Calculated properties

When orthorhombic Sn2Nb (space group Fddd) is calculated with SevenNet-0 (machine-learned potential), the Voigt–Reuss–Hill shear modulus is 23.68 GPa, the E_VRH is 65.04 GPa, the VRH Poisson's ratio is 0.373, the polycrystalline P-wave velocity is 3.821 km/s, the speed of sound (shear waves, polycrystal) is 1.719 km/s and the θD^el is 203.5 K. We ran HSE06 on rhombohedral InCu2TlCl6 (space group R-3) (-1.5% uniaxial strain parallel to [11-20]) and found that its mean atomic volume is 29 A^3/atom.